{"compound": "fluorinated bixbyite Y2O3(111), with 9.3 F per nm²", "system": "etch step *YF3 + *O + HF(g) + H2O(g) → *YF3-F + *O-H + H2O(g) (HF splitting its H-F bond over YF3 and O, with H2O as the proton's relay), 1.94 nm² cell", "method": "rev-vdW-DF2//r²SCAN+rVV10", "remark": "not checked against measurements; a better way to the gas may need less; the surface has many forms, and lower ones may exist", "desorption energy of the gaseous product [eV]": 0.73}
{"compound": "amorphous AlOF (a-AlOF)", "system": "ligand transfer F* + BBr3 → Br* + BFBr2, which hands Br to a top Al atom (originally bonded to 4 F and 2 O), cell area 1.39 nm²", "method": "ωB97M-V//r²SCAN+rVV10", "remark": "not checked against measurements; includes a rearrangement after desorption; one site of one small amorphous model; the starting site has a lower form", "desorption energy of the gaseous product [eV]": -0.32}
{"compound": "hydroxylated α-Al2O3(0001), with 15.3 bridging OH per nm²", "system": "reaction O-H* + Mn(EtCp)2 → O-Mn(EtCp)* + EtCpH (first ligand exchange), 1.37 nm² cell", "method": "RPBE//r²SCAN+rVV10", "remark": "not checked against measurements", "desorption energy of the gaseous product [eV]": -0.32}
{"compound": "4H-SiC(0001), with one H on each top Si atom", "system": "etch step (*C)3Si• + ClF3(g) → (*C)3SiF + ClF2(g) (the dangling bond taking F from ClF3), 0.98 nm² cell", "method": "r²SCAN+rVV10", "remark": "not checked against measurements; a state is metallic, and so sensitive to the k-mesh; a structure isn't fully relaxed; on the hexagonally stacked one of this polytype's two terraces", "desorption energy of the gaseous product [eV]": 0.30}
{"compound": "SiO2(101) (α-cristobalite, 4.9 single silanols/nm²)", "system": "reaction O-SiH(NMe2)2* + NH3 → O-Si(NH2)(NMe2)2* + H2 (co-reactant's ligand exchange; following O-H* + SiH(NMe2)3 → O-SiH(NMe2)2* + HNMe2; the grafted Si is bonded to one O of the surface), simulation cell of area 1.63 nm²", "method": "rev-vdW-DF2//r²SCAN+rVV10", "remark": "not checked against measurements; includes a rearrangement after desorption", "desorption energy of the gaseous product [eV]": -0.49}
{"compound": "β-Si3N4(0001) with 6.0 NH2 and 6.0 NH per nm²", "system": "etch step (*N)2SiF2 + HCl(g) + NH3(g) → (*N)SiClF2 + *NH + NH3(g) (HCl breaking the Si-N back bond, with NH3 as the proton's relay; once the site has reacted with 1 HF; the site also has a dative bond to *NH2), 1.50 nm² cell", "method": "HSE06-D3(BJ)//r²SCAN+rVV10", "remark": "not checked against measurements; a better way to the gas may need less; other bonds change too", "desorption energy of the gaseous product [eV]": -0.03}
{"compound": "bare GaAs(110) slab", "system": "etch step *Ga + *AsH2 + HBr(g) → *Ga-Br + AsH3(g) (HBr turning AsH2 into AsH3; once the site has reacted with 2 HBr), in-plane cell area of 1.35 nm²", "method": "rev-vdW-DF2//r²SCAN+rVV10", "remark": "not checked against measurements; a better way to the gas may need less", "desorption energy of the gaseous product [eV]": 0.84}
{"compound": "bare GaSb(110)", "system": "etch step *SbH2 + *SbH → *Sb + SbH3(g) (SbH3 forming from SbH2 and a neighbouring SbH; once the site has reacted with 3 HCl), 1.58 nm² cell", "method": "r²SCAN+rVV10", "remark": "not checked against measurements; a better way to the gas may need less; includes a rearrangement after desorption; other bonds change too", "desorption energy of the gaseous product [eV]": 0.62}
{"compound": "δ-ZnCl2(100)", "system": "ligand transfer Cl* + Sn(acac)2 → acac* + SnCl(acac), which hands acac to a top Zn atom (originally bonded to 4 Cl), 1.82 nm² cell", "method": "rev-vdW-DF2//r²SCAN+rVV10", "remark": "not checked against measurements; includes a rearrangement after desorption; the product has a lower form", "desorption energy of the gaseous product [eV]": -0.09}
{"compound": "otherwise clean InAs(110)", "system": "reaction C2H5* → H* + C2H4(g) (β-hydride elimination; the group's β H atom goes to a surface As atom that is three or more bonds from its site) at two bonded surface atoms (In-C2H5 and bare As), 1.57 nm² cell", "method": "HSE06-D3(BJ)//r²SCAN+rVV10", "remark": "not checked against measurements", "desorption energy of the gaseous product [eV]": 0.58}
{"compound": "Si(100)-(2×1), with one Br on each dimer atom", "system": "etch step (*Si)2SiBr2 → the surface without it + SiBr2(g) (SiBr2 leaving; once the site has reacted with 1 Br2), 1.18 nm² cell", "method": "rev-vdW-DF2//r²SCAN+rVV10", "remark": "r2SCAN+rVV10 missed its lab check on desorption; includes the strain of a crowded layer; one ligand starts as a bridge to another atom; other bonds change too", "desorption energy of the gaseous product [eV]": 0.37}
{"compound": "GaN (0001) slab carrying 0.75 Cl per top Ga", "system": "etch step *GaCl + *N + HF(g) + HF(g) → *GaCl-F + *N-H + HF(g), where F is shared with Ga and Ga (HF splitting its H-F bond over GaCl and N, with a second HF as the proton's relay), site with one N atom initially bonded to four Ga atoms (1.93, 1.94, 1.95, 1.98 Å), 1.05 nm² surface cell", "method": "ωB97M-V//r²SCAN+rVV10", "remark": "not checked against measurements; a better way to the gas may need less; other bonds change too; the polar slab has an unscreened field; the product isn't quite the equation's", "desorption energy of the gaseous product [eV]": 0.06}
{"compound": "Ge(111) with one H bonded to every outermost Ge atom", "system": "etch step (*Ge)GeCl3 + Cl(g) → *Ge• + GeCl4(g) (Cl• breaking the last Ge-Ge back bond; once the site has reacted with 2 HCl), cell area 1.25 nm²", "method": "r²SCAN+rVV10", "remark": "not checked against measurements; its electronic state is in doubt", "desorption energy of the gaseous product [eV]": 0.37}
{"compound": "F-terminated wurtzite ZnO(10-10) with 11.9 F/nm²", "system": "ligand transfer F* + MoO2Cl2 → Cl* + MoO2FCl, which hands Cl to a top Zn atom (originally bonded to 4 F and 1 O), cell area 1.34 nm²", "method": "RPBE//r²SCAN+rVV10", "remark": "not checked against measurements; includes a rearrangement after desorption; other bonds change too; the surface is metastable, as it has a lower form", "desorption energy of the gaseous product [eV]": -1.23}
{"compound": "Al(111) with 8.2 F/nm² on the terrace", "system": "etch step *AlF + *F → AlF2(g) (the Al is an adatom, and takes F from the terrace), cell area 1.10 nm²", "method": "rev-vdW-DF2//r²SCAN+rVV10", "remark": "not checked against measurements; includes a rearrangement of the surface; other bonds change too; the open-shell product is less sure", "desorption energy of the gaseous product [eV]": 2.67}
{"compound": "Si0.5Ge0.5(100) surface with OH on the Si atom and H on the Ge atom of every dimer, on alternating sides of the dimer row", "system": "etch step (*GeH)(*Si)2Si(OH) + HF(g) + HF(g) → (*GeH)(*Si)SiF(OH) + *SiH + HF(g) (HF breaking the Si-Si back bond, with a second HF as the proton's relay), Si site, nearest neighbors before the step: O 1.66 Å, Si 2.35 Å, Si 2.36 Å, Ge 2.47 Å, bond broken: 2.35 Å, cell area: 1.22 nm²", "method": "HSE06-D3(BJ)//r²SCAN+rVV10", "remark": "not checked against measurements; a better way to the gas may need less; one random arrangement of the alloy", "desorption energy of the gaseous product [eV]": 0.48}